First-principles data

substrate-free ZrO2 film 6 cation layers thick, cut parallel to the (110) plane of the tetragonal P42/nmc crystal, indexing cell 3.6 Å × 3.6 Å × 5.2 Å, HCl uptake of 2 per 26 Å² per side
functional: HSE06 on r²SCAN+rVV10 geometries
remark: not checked against measurements; the bare film is only metastable; it may have no barrier to the lower form; sensitive to the arrangement of H; only metastable
change in ionisation energy from the bare film (from the bulk band edge, mean of both faces): 0.90 eV

cell of 16 MgO formula units in the NaCl structure with 8 Be substituting for Mg, minimum-energy configuration among those examined, no residual stress, sp. gr. I41/a
functional: r²SCAN+rVV10
remark: not checked against measurements; the rock-salt cell is probably only metastable; the rock-salt cell is far from its ideal form
share of O in the valence band edge: 0.94
share of Be in the valence band edge: 0.06
share of O in the conduction band edge: 0.57
share of Mg in the conduction band edge: 0.34
share of Be in the conduction band edge: 0.08

amorphous In-Ga-Zn oxide (In:Ga:Zn = 1:1:2), O atom (bonded to 1 In, 1 Ga and 1 Zn at 1.81 to 2.02 Å), defect-free, quenched sample 8
functional: LAK on r²SCAN geometries
remark: such values missed their lab check; a learned potential made the glass
quadrupole coupling C_Q of ¹⁷O: 4.94 MHz

zinc blende GaAs, Si dopant on an As site adjacent to a Ga vacancy, charge -1, spin 1/2, about Cs symmetry, nucleus: Ga with 4 As at 2.45 to 2.47 Å, 2.46 Å from the atom with the most spin, mean of 2 alike
functional: DD-PBE0 on HSE06 geometries
remark: this charge is never the stable one
net spin on the atom (in its Voronoi cell): 0.021 electrons